- SbTe [P-3m1, #164]: optB86b-vdW volume 32.3 Å3/atom
- CaHg₂Te₃ [Cc, #9]: HSE06 computed smallest direct band-gap energy Eg,dir 1.23 eV, computed band gap with SOC 1.00 eV
- GeO₅Ti₂ [Pmmn, #59]: HSE06 net magnetic moment μ 0.00 μ_B/atom
- scheelite-type NaNdO₈W₂ [I-4, #82]: r²SCAN (remark: 4f moments left out) net magnetic moment μ 0.00 μ_B/atom